[ωB97M-V//r²SCAN+rVV10] amorphous SiO2 with 4.1 OH per nm², reaction O-SiH(NMe2)2* → O-SiH(NMeCH2)* + HNMe2 (hydrogen transfer between ligands; following O-H* + SiH(NMe2)3 → O-SiH(NMe2)2* + HNMe2; the grafted Si is bonded to one O of the surface), 1.45 nm² cell (remark: not checked against measurements; one patch of a glass that a learned potential made): overall reaction energy to separated products, best site found = 2.75 eV
[optB88-vdW//rev-vdW-DF2] the reaction Ru(acac)* + O* → Ru(CH3C(O)CHC(CH2)O)* + OH* on Ru(0001), acac: acetylacetonate (remark: this method puts whole depositions too far uphill): ΔE of reaction with adsorbates at infinite separation = 0.13 eV